Computed values

Compound	System	Method	Remark	Size of the quadrupole coupling C_Q of ¹⁷O (mean over the 5 sites where it's bonded to 1 In, 1 Ga and 1 Zn) [MHz]	Mean abs(C_Q) of ¹⁷O bonded to 1 In and 1 Zn (6 sites) [MHz]	Mean abs(C_Q) of ¹⁷O bonded to 1 In and 2 Zn (3 sites) [MHz]
a-InGaZnO4 (low density, 4.75 g/cc)	hydroxyl's O at interstitial H (charge -1; with two electrons trapped on metals)	LAK on r²SCAN geometries	such values missed their lab check; a learned potential made the glass; some sites may ionize in a larger cell; some sites include a lasting rearrangement of the glass; most sites are probably less stable than at charge +1	6.75	6.22	6.65